Formula & Space group & System & Functional & Result \\
\hline
Cu₅Co₃ & Im3̄m & - & DFT-PBEsol & computed band-gap energy 0.00 eV \\
InAuSb2 & P-4m2 & - & DFT-r2SCAN & ΔEf 0.01 eV per atom \\
In₂GaAlSb₄ & Pmm2 & under uniaxial strain of -2% in the [010] direction & DFT (LDA) & largest Sb–ligand distance in the first coordination shell 2.775 Å; average strain perpendicular to the loading direction 0.544 % \\
Zr2PbSi3 & C2/m & - & PET-OMat-S (machine-learned potential) & bulk modulus 104 GPa \\